Cs5CuO2Te (P4/mmm)
functional: r²SCAN+D3(BJ)
computed max. energy gap near EF: 0.955 eV
computed electronic gap between occupied and empty levels: 0.955 eV

Mn2Fe5Al (I4/mmm), (100) surface, 3.9 Å film
functional: PBEsol
remark: doubtful
specific surface energy: 2.84 J/m²

NiTeO4 (P-1), neutral Te-on-Ni antisite, 36-atom simulation cell
functional: HSE06
remark: doubtful: the cell's symmetry or starting geometry may have kept it from a lower structure
computed max. energy gap near EF: 1.312 eV
computed electronic gap between occupied and empty levels: 0.140 eV

Ti3GaC (Cmmm), neutral native Ti interstitial, 30-atom cell, μi = μi(pure element)
functional: HSE06
remark: doubtful: it includes the strain energy of another functional's geometry
defect formation energy: 2.60 eV

Pd4Cu3As (I4/mmm)
functional: r2SCAN
D(E) averaged from about 0.4 eV below to about 0.4 eV above EF: 0.399 states/eV per atom

Ti3Cu (Pm-3m), Ta dopant on a Ti site, site fraction 1/24
functional: AM05
remark: doubtful: it includes the strain energy of another functional's geometry
energy of substitution: 0.12 eV

Sc4ZrRh5 (P4/mmm)
functional: r2SCAN
a-axis length: 3.194 Å
c: 16.49 Å
mass density: 7.758 g cm⁻³
average nearest-neighbor distance ⟨dNN⟩: 2.787 Å
shortest interatomic distance d_min: 2.773 Å

SrCa2Mg2Ga2 (R-3m)
functional: PET-OMat-S (machine-learned potential)
ΔHf: -0.26 eV per atom

2H-TaS2, Mo dopant on a Ta site, site fraction 1/8
functional: TM
remark: doubtful: it includes the strain energy of another functional's geometry
energy of substitution: 0.59 eV

W2Fe3Si (P63/mmc), Hf dopant on a W site, 8.33% Hf substitution
functional: PBEsol
a-axis length: 4.714 Å
c: 7.587 Å
avg. dopant–NN distance (16 neighbors): 2.807 Å
ΔV/V (per-atom volumes): 1.108 %

RuIrO4 (I41md), neutral H interstitial, 24-atom simulation cell
functional: HSE06
D(E) averaged from about 0.4 eV below to about 0.4 eV above EF: 0.299 states/eV per atom

(101)-oriented Ca4AuZn surface (P4/mmm), 10.5 Å thin film
functional: HSE06
work function Φ: 2.75 eV

Mg2CdZn2S5 (I-4m2)
functional: r2SCAN
ΔHf: -1.22 eV per atom

MgZn5STe2Se3 (Pm)
functional: r2SCAN
volume per atom: 24.6 Å³/atom

CaLaY2Ru (P4/mmm), neutral vacant La site, 30-atom simulation cell
functional: r2SCAN
average outward relaxation of the first-neighbor shell around the defect: -0.514 Å
maximum host-atom displacement: 1.083 Å

MgTi2O4 (Cmcm)
functional: r2SCAN
bulk modulus K: 208 GPa